Simulation summary

## Sn(NMe2)4 adsorbed on bare anatase TiO2(101), associative (non-dissociative) adsorption at 0.52 nm⁻²
r²SCAN+rVV10 results
shortest N-Ti bond length between adsorbate and surface: 2.27 angstrom
largest change in Sn–N bond distance upon adsorption: 0.121 angstrom
largest change in C–N bond distance upon adsorption: 0.032 angstrom
largest change in C–H bond distance upon adsorption: -0.012 angstrom

## NH2 adsorbed on bare C54-TiSi2(001), coverage 0.64 per nm², intact
r²SCAN+rVV10 results
remark: the thin slab distorts; the surface is metastable, as it has a lower form
shortest N-Ti bond length between adsorbate and surface: 2.25 angstrom
shortest N-Si bond length between adsorbate and surface: 1.86 angstrom
largest change in N–H bond distance upon adsorption: -0.009 angstrom

## NEt3 adsorbed on TiN(111), with a full layer of O in the places of the next N, associative (non-dissociative) adsorption at 1.08 nm⁻²
r²SCAN+rVV10 results
remark: an idealized termination; a bond of the surface opens
shortest N-Ti bond length between adsorbate and surface: 2.14 angstrom
largest change in C–N bond distance upon adsorption: 0.044 angstrom

## N2O on unpassivated, bare Ti(0001), associative (non-dissociative) adsorption at 0.84 nm⁻²
r²SCAN+rVV10 results
remark: the slab's magnetism is unchecked; the slab's magnetism is probably much exaggerated; at best metastable, as a reacted form is lower in r2SCAN+rVV10
shortest N-Ti bond length between adsorbate and surface: 1.96 angstrom
shortest O-Ti bond length between adsorbate and surface: 1.96 angstrom
largest change in N–O bond distance upon adsorption: 0.230 angstrom
largest change in N-N bond length on adsorption: 0.210 angstrom